First-principles data

compound & case & functional & remark & C_Q(⁷¹Ga) [MHz] \\
\hline
InGaZnO4 in the amorphous phase & Ga atom (bonded to 5 O at 1.86 to 2.12 Å), defect-free, melt-quenched sample 8 & r2SCAN with semicore states & such values missed their lab check; a learned potential made the glass & -21.0 \\
Ga2O3 in the amorphous phase & Ga atom (bonded to 4 O; 3.04 Å from the defect) at an O vacancy (charge +2; the missing O was bonded to 3 Ga; nearest metals Ga at 2.3 Å, Ga at 2.4 Å, Ga at 2.7 Å, Ga at 3.0 Å and Ga at 3.3 Å) & HSE06 on r2SCAN geometries & such values missed their lab check; a learned potential made the glass & 30.2 \\